Calculated properties

Sr2TeBr2 [R-3m] / r2SCAN+rVV10 / V/N: 36.9 Å³/atom
rhombohedral Na₁₆Hg₃Te₈ [R3̄m], (0001) face / r2SCAN+rVV10 / surface energy γ: 0.26 J/m2
tetragonal BaNb₂CO₃ [I4/mmm] / DFT-r2SCAN / formation enthalpy: -2.21 eV per atom
orthorhombic BiZn₂Sb₃O₁₂ [Cmm2] / DFT-HSE06 / net spin moment: 0.00 μB per atom